First-principles data

Compound  Symmetry  Case  Functional  Remark  Result  experiment
Cu$_{3}$Gd$_{3}$Sb$_{4}$  I$\bar{4}$3d  silicon dopant on an antimony site, 1 in 16  MACE-MPA-0 (machine-learned potential)  -  substitution energy E$_{sub}$ 0.97 eV  -
InCu$_{2}$Ni  P4/mmm  neutral copper-on-nickel antisite, 32-atom cell  hybrid DFT (HSE06)  -  DOS within ~0.4 eV of E$_{F}$ 0.330 states/eV per atom  -
Y$_{8}$MgS$_{4}$  I4/m  (101)-oriented surface, 3.7 Å film  DFT-LDA  doubtful: it includes the strain energy of another functional's geometry  surface energy σ 1.43 J/m2  -
ScYAs  P4/nmm  -  DFT (PBEsol)  -  DOS within ~0.2 eV of E$_{F}$ 0.768 states/eV per atom; isotropic shear modulus μ (Hill approximation) 59.18 GPa; E$_{Hill}$ 144.5 GPa; C$_{11}$ 148.5 GPa; C$_{12}$ 61.98 GPa; C$_{13}$ 42.84 GPa  -
AgCs$_{4}$I$_{3}$  Cmmm  mercury dopant on a silver site, 1 in 4  DD-RSH-CAM  -  theoretical max. energy gap near E$_{F}$ 2.208 eV; theoretical E$_{LUMO}$ − E$_{HOMO}$ 1.621 eV; total magnetic moment per cell 1 μB; maximum atom-resolved spin moment 0.085 μB  -
GaAcF$_{6}$  R$\bar{3}$m  neutral interstitial oxygen, 24-atom cell  DFT-LDA  doubtful  theoretical max. energy gap near E$_{F}$ 3.450 eV  -
AlAu$_{4}$  I4/m  (101)-oriented surface, 11.6 Å film  hybrid DFT (HSE06)  -  theoretical VBM–CBM gap 0.00 eV  bulk AlAu4 (P213): band gap = 0 eV (a metal, no gap)
indium monosulfide (InS)  Pnnm  rhodium dopant on an indium site, 1 in 16  MACE-MPA-0 (machine-learned potential)  -  substitution energy E$_{sub}$ 1.17 eV  -